DFT results

## silver ruthenium oxide (AgRuO3) (No. 148), (10-14) facet, outermost layer Ag, subsurface RuO, from the bulk band edges
r²SCAN results
CBM depth below vacuum: 5.33 eV

## (010)-oriented Y2(CO3)2(C2O4)·2H2O surface (No. 63), outermost layer a half layer of O, subsurface C, from the bulk band edges
r²SCAN+rVV10 results
CBM depth below vacuum: 4.32 eV

## hafnium titanium platinum antimonide (HfTi2Pt4Sb4) (No. 121), (001) facet, outermost layer a half layer of Pt, subsurface HfSb2, from the bulk band edges
r²SCAN results
CBM depth below vacuum: 3.92 eV

## (010)-oriented AlLuO3 perovskite surface, outermost layer a half layer of LuO, subsurface O, from the bulk band edges
HSE06 results
CBM depth below vacuum: -1.23 eV